Relaxed structures from a DFT study of interstitial Ga near the interface of amorphous HfO2 on amorphous In3GaZn2O8

They can include metastable forms and reference structures, such as a clean host or a free molecule. Learned potentials proposed many of the starting structures, and made any amorphous part.

A periodic cell (Ga21Hf80In60O320Zn40, charge +3), relaxed in HSE06:
521
Lattice="11 11 0 -11 11 0 0 0 26.6804" pbc="T T T"
O 7.912 11.991 0.004
O -5.797 14.141 0.068
In 1.708 9.275 0.202
O 4.389 5.816 0.324
O 4.339 16.766 0.318
In 1.706 20.174 0.317
O 4.911 11.081 0.549
O -6.753 11.562 0.54
Ga -4.914 12.307 0.593
O 3.457 8.305 0.678
O -7.434 8.39 0.675
Ga 0.811 15.057 0.71
Ga 0.807 4.147 0.771
Zn -7.465 13.344 0.85
O -0.589 5.514 0.889
O -0.506 16.381 0.921
In -1.413 1.917 0.952
In -1.351 12.81 0.994
O 0.289 7.843 1.109
O -4.47 10.405 1.144
Zn 5.066 12.928 1.104
O 0.421 18.762 1.159
O -3.979 5.338 1.413
O 7.417 9.679 1.445
O -3.96 16.305 1.419
Zn 6.92 7.473 1.456
Zn -4.2 7.338 1.593
O -2.132 18.37 1.575
In -1.175 9.337 1.807
In -1.397 20.419 1.809
O 1.897 5.152 1.931
O 0.78 10.244 1.876
In 1.955 11.972 1.911
O 0.566 13.561 1.872
O 1.938 16.036 1.926
O 0.707 21.231 1.884
O 0.489 2.709 1.96
In 4.85 9.572 1.971
In -6.292 9.653 2.017
Zn -5.273 15.005 1.98
In 3.655 6.579 2.08
In 3.666 17.53 2.076
O -2.37 7.62 2.216
Zn 7.232 11.447 2.262
In -2.15 5.32 2.373
Ga 0.702 6.528 2.41
O -1.849 11.231 2.389
O -4.647 13.116 2.355
O 3.562 13.2 2.442
In -2.125 16.28 2.369
Ga 0.724 17.396 2.401
O 9.26 11.436 2.505
O 6.425 13.311 2.517
Zn 5.955 15.156 2.491
In -9.469 12.007 2.581
O 5.365 7.666 2.736
O -7.745 13.242 2.726
O -1.91 3.26 2.775
O -5.722 7.715 2.806
Zn -3.756 11.22 2.827
O -1.865 14.179 2.755
O 3.137 10.457 2.951
O -7.997 10.449 3.077
O 2.101 7.429 3.209
O 2.123 18.317 3.233
O 4.644 5.019 3.285
Zn 3.007 14.853 3.282
O 4.597 16.073 3.436
Zn 2.992 4.016 3.461
O 5.787 10.742 3.536
O -0.501 5.909 3.645
O -0.515 16.951 3.667
In 1.583 9.317 3.754
O -5.374 10.645 3.755
In 1.487 20.142 3.773
O -0.634 9.142 3.937
Zn -6.829 11.913 3.931
Zn 4.242 11.899 3.861
Zn -3.364 13.556 3.867
O -0.744 20.112 3.904
Zn 7.723 13.463 4.008
In -0.03 14.361 4.026
In -0.102 3.591 4.053
O -3.159 5.63 4.26
O 0.609 12.3 4.304
O -3.105 16.64 4.252
O 0.532 1.39 4.392
In -1.893 7.464 4.538
In -1.085 11.125 4.537
In 5.762 6.543 4.614
In 9.854 11.115 4.589
In -5.339 6.59 4.712
O 1.815 15.018 4.748
In -1.795 18.388 4.684
O 7.245 8.108 4.822
O -3.054 11.673 4.819
O 1.758 4.107 4.859
O -3.849 8.089 4.95
O 7.948 11.705 4.968
In 6.594 9.938 5.329
In -4.503 9.873 5.513
O 3.424 12.317 5.502
O 3.804 6.905 5.644
O -7.629 12.314 5.587
O -3.993 14.097 5.612
O -1.248 14.668 5.644
O -1.282 3.711 5.695
O 7.008 14.11 5.708
O 3.745 17.906 5.712
O -9.222 9.236 5.803
O 1.832 9.298 5.793
Ga -2.99 4.689 5.895
Ga -2.944 15.652 5.859
In 2.559 5.33 6.34
O 4.71 9.716 6.313
In 1.487 12.103 6.267
In 2.543 16.241 6.263
O -4.722 16.499 6.335
O -4.76 5.517 6.379
In -9.549 12.161 6.351
O -1.186 7.899 6.466
Ga 3.344 8.46 6.536
O -6.352 9.698 6.492
O -0.4 11.02 6.524
Ga -7.723 8.44 6.606
O 10.615 11.026 6.554
O -1.153 18.917 6.561
Zn 0.234 9.131 6.944
Ga 4.211 11.404 6.915
In -3.409 12.464 6.889
Zn -5.535 14.598 6.897
Zn 5.449 14.594 6.909
Ga -6.829 11.419 7.012
In 7.561 12.44 6.991
Zn 0.254 20.154 7.032
O -3.533 10.417 7.229
O 7.407 10.363 7.209
O -5.465 12.572 7.385
O 5.51 12.571 7.413
O 3.802 4.267 7.534
O -2.276 5.314 7.507
O 0.949 5.538 7.544
O 3.772 15.244 7.531
O -2.228 16.295 7.456
O 0.956 16.507 7.501
In -0.492 3.993 7.708
In -0.466 14.952 7.677
Ga -1.904 7.064 7.904
O 2.693 11.278 7.911
O 0.81 13.237 7.917
O 0.786 2.278 7.978
O -8.356 11.293 7.987
O -1.966 13.301 8.046
Ga -1.884 18.023 7.954
O -1.964 2.307 8.087
Zn -4.646 6.052 8.202
Zn -4.662 17.04 8.167
O 2.83 8.08 8.264
O 2.762 19.088 8.328
In -0.745 11.558 8.564
In 10.229 11.57 8.606
O 7.504 7.543 8.735
O -3.508 7.595 8.717
O 0.435 9.738 8.831
O -4.687 15.066 8.798
O 6.293 15.078 8.822
O 0.416 20.765 8.897
Zn 1.429 6.738 9.03
Zn 1.426 17.698 9.017
In 6.989 9.647 9.09
In -3.994 9.684 9.114
O -0.659 7.034 9.271
O -0.626 18.012 9.301
Zn -5.58 12.344 9.437
Zn 5.383 12.306 9.43
Zn -8.92 12.934 9.414
Zn 2.102 12.926 9.36
In 2.573 9.773 9.517
In 4.291 4.453 9.584
In -8.46 9.771 9.588
O -6.002 10.414 9.578
O 4.976 10.375 9.576
In 4.279 15.463 9.575
O -1.987 10.046 9.744
O -3.722 12.262 9.744
O 7.254 12.259 9.722
In -3.022 3.366 9.769
O -1.002 4.233 9.811
O 5.259 6.396 9.833
O 8.986 10.038 9.757
In -3 14.352 9.755
O -0.989 15.224 9.791
O -5.747 6.411 9.854
O -7.042 13.443 9.9
O 3.956 13.449 9.892
O 2.645 5.657 10.261
Ga -0.535 8.794 10.25
O 2.636 16.664 10.272
Ga -0.546 19.793 10.292
O -0.616 1.192 10.549
O -0.59 12.199 10.506
O 1.279 8.028 10.694
O 2.295 11.434 10.732
O 1.273 19.043 10.743
Ga -1.232 5.909 10.775
O -8.717 11.442 10.793
Ga -1.22 16.894 10.789
In 6.99 7.043 10.985
In -4.015 7.062 11.002
In 3.777 7.178 11.128
In 3.771 18.18 11.147
O 1.624 2.961 11.209
O -3.021 5.269 11.168
O -4.392 9.071 11.163
O 6.601 9.053 11.153
O 1.641 13.962 11.189
O -3.008 16.257 11.161
O -1.867 7.662 11.332
In -2.483 11.587 11.258
In 8.465 11.586 11.259
O -1.863 18.654 11.345
Ga -5.866 10.13 11.54
Ga 5.125 10.114 11.544
In -0.419 3.031 11.59
O -7.457 9.143 11.551
O 3.525 9.134 11.553
In -0.396 14.025 11.572
O -2.514 2.703 11.779
Zn 0.741 11.377 11.834
O -2.488 13.703 11.776
Zn -10.288 11.38 11.869
In -7.455 12.912 11.944
In 3.553 12.91 11.919
O 4.034 4.063 12.102
In 2.016 4.789 12.107
O -0.211 9.685 12.082
O 4.043 15.071 12.101
In 2.028 15.778 12.118
O -0.232 20.688 12.121
O -0.146 5.237 12.166
O -5.59 11.88 12.229
O 5.41 11.867 12.22
O -0.133 16.229 12.17
O 5.399 6.745 12.544
O -5.603 6.756 12.57
In 1.325 8.329 12.774
In 1.305 19.331 12.81
Zn -2.956 4.223 12.905
Zn -2.951 15.21 12.905
O -2.962 10.684 13.01
O 8.03 10.689 13.027
In -1.882 8.796 13.087
O -0.16 12.522 13.149
In -1.899 19.794 13.103
O -0.174 1.53 13.18
O 2.594 6.599 13.167
O 2.598 17.607 13.189
Ga 4.963 5.094 13.264
Ga 4.987 16.087 13.265
O -8.364 12.016 13.608
O 2.63 12.011 13.567
O 5.193 9.843 13.664
O -5.808 9.853 13.678
O -4.607 15.112 13.797
O 6.392 15.077 13.799
O -0.299 7.503 13.858
O -0.311 18.491 13.876
O 1.238 3.954 13.959
Zn 5.865 8.041 13.978
Zn -5.129 8.055 14.018
O 1.247 14.945 13.961
O -3.271 7.748 14.105
O 7.723 7.754 14.133
Hf -4.636 11.405 14.189
Hf 6.374 11.385 14.212
Zn 3.375 10.366 14.325
O -1.806 4.617 14.413
Hf -0.028 5.598 14.365
Zn -7.618 10.367 14.362
O -1.804 15.611 14.417
Hf -0.022 16.582 14.367
Hf 1.202 2.061 14.683
O 2.234 8.769 14.662
Zn -1.188 11.743 14.674
Zn 9.803 11.759 14.719
Hf 1.211 13.036 14.68
O 2.22 19.778 14.694
O 4.324 5.301 15.006
O 4.342 16.296 15.009
O -5.769 12.938 15.085
O 5.235 12.908 15.102
Hf 3.149 7.005 15.344
Hf 3.17 17.981 15.318
O -10.474 10.992 15.421
O 0.517 10.973 15.382
O -2.901 11.445 15.352
O 8.106 11.411 15.408
Zn -2.708 6.718 15.564
Zn -2.699 17.72 15.585
O -0.548 2.462 15.675
O -6.11 8.004 15.713
O 4.916 7.966 15.689
O -0.544 13.449 15.652
O 1.495 5.93 15.811
Hf -5.161 14.917 15.758
Hf 5.846 14.869 15.766
O 1.504 16.945 15.816
O 5.88 10.729 16.172
O -5.115 10.768 16.19
O -8.506 13.367 16.234
O 2.484 13.378 16.23
O -0.985 5.958 16.257
O -7.826 10.682 16.349
O 3.137 10.709 16.288
O -0.978 16.943 16.257
Hf -1.746 3.884 16.424
O -3.997 5.41 16.383
O -3.495 13.813 16.358
O 7.509 13.784 16.39
Hf -1.731 14.861 16.421
O -4.032 16.45 16.408
Hf -9.622 9.739 16.651
Hf 1.377 9.747 16.655
Hf -6.635 12.231 16.81
Hf 4.371 12.18 16.836
O -3.364 7.933 17.068
O 7.693 7.925 17.102
Hf 5.863 8.918 17.202
O 2.528 7.824 17.283
O -0.169 8.285 17.329
Hf -5.159 8.966 17.267
Hf -3.172 11.919 17.262
Hf 7.84 11.9 17.331
O 4.683 14.395 17.349
O 2.532 18.812 17.303
O -6.315 14.421 17.353
O -0.164 19.276 17.389
O 0.161 4.121 17.592
Hf 0.666 6.416 17.624
O -1.487 10.68 17.639
O 0.183 15.12 17.587
Hf 0.633 17.38 17.626
O 9.556 10.66 17.689
Hf 2.025 3.297 17.911
Hf 2.065 14.308 17.909
O -2.343 4.63 18.231
O -1.73 13.077 18.223
O -2.325 15.657 18.217
O -1.726 2.042 18.278
Hf -3.913 6.003 18.343
Hf -1.919 8.796 18.294
O 5.974 12.249 18.297
O -5.019 12.301 18.278
O -5.687 7.328 18.4
O 5.349 7.365 18.436
Hf -3.886 17.013 18.371
Hf -1.906 19.803 18.384
O 4.547 9.882 18.525
O 7.283 10.03 18.534
O -3.726 10.059 18.5
O -9.593 10.61 18.501
O 1.309 10.673 18.468
O 2.222 5.17 18.698
O -6.391 9.805 18.743
O -7.599 12.872 18.68
O 3.395 12.868 18.667
O 2.213 16.204 18.703
O 0.909 2.111 19.09
O 0.923 13.125 19.111
Hf -0.425 0.523 19.243
Hf -7.478 8.057 19.176
Hf -0.519 11.551 19.233
Hf 3.643 8.151 19.344
Hf -0.917 3.647 19.408
Hf -5.767 13.985 19.396
Hf 5.271 13.956 19.413
Hf -0.895 14.681 19.407
O -4.907 15.748 19.411
O 6.043 15.766 19.375
O -0.282 5.883 19.496
O -2.629 7.17 19.464
O -0.285 16.875 19.519
O -2.623 18.174 19.519
O 1.54 7.713 19.749
O 1.491 18.729 19.774
O -0.875 9.394 19.915
Hf 5.967 10.708 20.052
Hf -4.735 10.997 20.116
Hf -8.335 11.551 20.067
Hf 2.516 11.648 20.056
O -0.914 20.471 20.057
O -4.17 13.258 20.469
O 6.844 13.329 20.489
Hf 1.575 5.774 20.59
O 3.681 6.573 20.633
Hf 1.561 16.781 20.626
O 3.686 17.623 20.613
O -1.096 1.874 20.721
O 2.736 9.696 20.742
O 4.532 12.005 20.711
O -6.401 12.061 20.746
O -1.127 12.993 20.668
O -2.237 15.493 20.737
O -2.217 4.456 20.757
O -7.995 9.578 20.769
O 5.115 9.047 20.907
O 0.549 3.992 20.98
O -2.994 10.889 21.037
O -10.181 11.123 20.989
O 0.637 11.17 20.991
O 0.541 14.997 21.02
Hf -1.661 6.33 21.099
O 4.308 14.642 21.106
O -6.638 14.696 21.14
Hf -1.64 17.351 21.142
Hf 0.709 9.057 21.174
Hf 0.83 20.055 21.259
O 7.386 10.628 21.424
O -5.107 9.571 21.6
O -8.623 12.922 21.636
O 2.327 12.883 21.698
O 0.15 6.962 21.888
Hf -3.499 14.449 21.877
Hf 7.498 14.413 21.946
O 0.169 17.985 21.913
Hf 0.411 2.155 22.01
O -2.963 7.596 22.03
Hf 0.355 13.133 22.023
Hf 4.42 16.45 22.137
O -2.871 18.656 22.098
Hf 4.468 5.51 22.169
O -4.559 5.124 22.355
O -4.52 16.199 22.354
O 2.333 5.606 22.496
Hf -2.997 9.548 22.451
O 2.321 16.629 22.506
Hf -6.849 9.119 22.596
Hf 3.94 9.155 22.559
Hf 4.174 13.124 22.629
Hf -6.857 13.175 22.621
O -0.922 9.391 22.747
Hf 8.357 9.57 22.693
O 1.987 8.56 22.834
O 2.105 19.548 22.872
O -0.623 20.434 22.877
O -2.113 5.412 23.054
O 4.259 11.027 23.119
O -6.889 11.093 23.127
O -2.07 16.434 23.071
O -6.039 7.255 23.154
O -4.788 13.282 23.186
O -2.098 13.603 23.178
O -2.12 2.649 23.293
O 4.859 7.387 23.271
O 6.22 13.315 23.26
O 0.502 0.816 23.646
O 4.072 15.032 23.6
O -6.859 15.071 23.623
O 0.438 3.338 23.749
Hf -3.772 6.559 23.689
Hf 1.42 6.837 23.734
O 0.541 11.632 23.699
Hf -3.698 17.629 23.73
O 0.445 14.205 23.773
Hf 1.398 17.867 23.81
O -3.877 8.628 24.18
O 7.368 8.67 24.244
O -2.567 10.855 24.236
O 8.712 10.919 24.322
Hf -1.307 4.241 24.492
O 3.197 12.812 24.531
Hf -1.21 15.21 24.464
Hf -0.593 10.238 24.579
Hf -3.435 12.771 24.566
O -7.836 12.933 24.58
O -6.855 9.143 24.729
Hf 7.569 12.689 24.687
O -0.003 5.926 24.848
O 3.728 9.216 24.848
Hf -0.271 21.283 24.763
O -0.014 16.851 24.921
O -5.188 5.752 24.998
O 5.762 5.781 24.987
O 2.867 6.242 25.026
O 6.17 11.171 24.98
O 2.904 17.326 25.006
Hf 1.091 2.015 25.172
O 0.498 8.531 25.22
Hf -7.109 11.101 25.154
Hf 1.133 12.854 25.25
Hf 4.143 11.136 25.257
O -4.984 11.387 25.299
O -3.025 14.638 25.254
O 0.578 19.363 25.253
O -2.549 6.3 25.424
O -2.899 3.488 25.542
O -2.581 17.366 25.469
Hf 3.974 4.445 25.556
Hf -6.388 7.332 25.576
Hf 4.523 7.453 25.581
Hf 3.836 15.316 25.555
O -9.067 10.765 25.651
Hf -3.765 9.734 25.891
Hf 7.402 9.887 26.035
O -0.29 11.55 26.139
O -0.253 0.808 26.18
O -0.313 3.315 26.178
Hf -0.913 7.087 26.203
O -0.443 14.116 26.162
O 2.137 14.494 26.231
Zn -3.924 16.012 26.239
Zn -4.238 4.641 26.308
O -1.842 9.121 26.333
Hf -0.906 18.115 26.348
O -1.578 20.209 26.265
O 2.307 3.458 26.442
O 2.304 11.319 26.44
O 5.266 14.189 26.362
O 6.094 8.309 26.5
O -4.774 8.144 26.601
O -3.124 12.362 26.616
